In4Ga2P3Sb3 (P1), neutral Va_In (site 4 of 4), pure-element reservoirs, 36-atom supercell / LDA (remark: doubtful: it includes the strain energy of another functional's geometry) / E_form 1.8 eV
CoAl3 (P42/mnm), (100) surface, 15.5 Å film / LDA / work function Φ 4.5 eV
La2ScZrAs4 (P2/m), neutral La vacancy (site 2 of 2), 32-atom cell / HISS / electronic DOS in a window of about ±0.4 eV centered on the Fermi energy 0.115 states/eV per atom
CrMnO4 (Cmcm), In_Cr, substitution level 1/6 / r2SCAN (remark: not the ground state) / net spin magnetization integrated over the cell 27 μ_B / maximum local spin moment 3.685 μ_B
MgCu2P2O8 (P1), As_P (site 2 of 2), substitution level 1/8 / PBEsol / net spin magnetization integrated over the cell 0.000 μ_B / maximum local spin moment 0.601 μ_B
AgCu2 (P3112) / EAM (force field) / cell volume per atom 14 Å³/atom
U2Ni2In (P4/mbm), Al_In, substitution level 1/6 / HSE06 / electronic DOS in a window of about ±0.4 eV centered on the Fermi energy 0.501 states/eV per atom / net spin magnetization integrated over the cell 25.39 μ_B / maximum local spin moment 1.897 μ_B
MnPt2Se6, 2D form / r2SCAN+rVV10 / ionization energy 5.7 eV
Mo6PtNi (P4/mmm), vanadium on the molybdenum site (next to 8 Mo and 4 Ni), substitution level 1/24 / r2SCAN+SOC (remark: doubtful: it includes the strain energy of another functional's geometry) / energy of substitution -0.1 eV
ordered Cd0.5Hg0.5Te (P3m1), Au_Hg (site 2 of 2), substitution level 1/8 / HSE06 (remark: doubtful) / net spin magnetization integrated over the cell 0.000 μ_B / maximum local spin moment 0.000 μ_B
LaTl2BiSe4 (P2/m) / r2SCAN / crystal density 7.110 g/cm3 / average distance from each atom to its closest neighbor 3.070 angstrom / cell parameter a 7.520 angstrom / lattice constant b 4.348 angstrom / length of lattice vector c 8.065 angstrom / lattice parameter β (conventional cell) 108.2 °
Cu2CdSnS2Se2 (Fmm2), I_Se, substitution level 1/8 / PBEsol+D3(BJ) (remark: doubtful: it includes the strain energy of another functional's geometry) / energy of substitution 0.5 eV
Pd6AuSb2 (C2/m) / r2SCAN / cell volume per atom 17 Å³/atom
Sc4SSe5 (C2/m), Br substituting for Se (site 1 of 3), 1 in 15 / HSE06 / electronic DOS in a window of about ±0.4 eV centered on the Fermi energy 0.064 states/eV per atom
LaNi4Cu (P-6m2), neutral La vacancy, 36-atom cell / r2SCAN / average outward relaxation of the first-neighbor shell around the defect -0.079 angstrom / largest displacement magnitude among host-lattice atoms 0.354 angstrom
HgZnSe2 (Pmn21) / PBEsol / formation energy from the elements -0.4 eV/atom
TiAl6 (C2/m), neutral Va_Al (next to 10 Al and 2 Ti), calculated in a cell of 56 atoms / HISS / electronic DOS in a window of about ±0.4 eV centered on the Fermi energy 0.442 states/eV per atom
Y3Ag2Ga (C2/m) / HISS / cell volume per atom 24 Å³/atom
Bi4Sb2SeTe8 (Cm), 2D form, 1 layer thick / rev-vdW-DF2 / formation energy from the elements -0.1 eV/atom
Zn2CuAg12 (Immm) / PBEsol / cell volume per atom 16 Å³/atom
Ca2InBi5 (I4/mmm), neutral In interstitial, 32-atom cell / HSE06 / electronic DOS in a window of about ±0.4 eV centered on the Fermi energy 0.418 states/eV per atom
Hf2TaSe6, sheet / PBEsol (remark: doubtful) / electronic DOS in a window of about ±0.4 eV centered on the Fermi energy 0.370 states/eV per atom
HfTi3C2As2 (P3m1) / r2SCAN / electronic DOS in a window of about ±0.4 eV centered on the Fermi energy 0.527 states/eV per atom
In7AlAs8 (R3m), neutral As vacancy (site 4 of 8), 48-atom cell / r2SCAN (remark: doubtful: the moment doesn't fit the electron count, so bands are partly filled on this k-mesh) / net spin magnetization integrated over the cell 0.875 μ_B / maximum local spin moment 0.087 μ_B
ordered Zr1.25Ti0.75N (Pmm2), neutral H_i, pure-element reservoirs, 36-atom supercell / MACE-MPA-0 (machine-learned potential) (remark: doubtful: a label or description may not fit the structure that was computed) / E_form -0.6 eV
AcZnPO (P4/nmm) / PBEsol / CBM effective mass 0.24 m_0
TiCoNiAl (F-43m), Au substituting for Co, 1 in 8 / r2SCAN (remark: doubtful: a missing or small moment may come from starting with too little spin, or none) / electronic DOS in a window of about ±0.4 eV centered on the Fermi energy 0.816 states/eV per atom
EuIrAl4Si2 (P4/mmm), Mn_Ir, substitution level 1/4 / PBEsol / cell parameter a 4.130 angstrom / length of lattice vector c 8.256 angstrom / doped-site bond distance d_avg, averaged over the 8 nearest neighbours 2.420 angstrom / per-atom volume change ΔV/V0 -0.928 %
Y2Sc4InN7 (Imm2), neutral N vacancy (site 2 of 7), 28-atom cell / r2SCAN / average outward relaxation of the first-neighbor shell around the defect 0.040 angstrom / largest displacement magnitude among host-lattice atoms 0.100 angstrom
ordered GeSb2S0.5Te3.5 (Cm), neutral Va_Sb (site 1 of 4), pure-element reservoirs, 42-atom supercell / r2SCAN+rVV10 (remark: doubtful: it includes the strain energy of another functional's geometry) / E_form 1.4 eV
Rh2InSn(100) (I4/mmm), thickness t = 8.7 Å / SCAN+rVV10 / work function Φ 4.8 eV
Ta4W(100) (I4/m), thickness t = 10.9 Å / PBEsol / electronic DOS in a window of about ±0.2 eV centered on the Fermi energy 1.029 states/eV per atom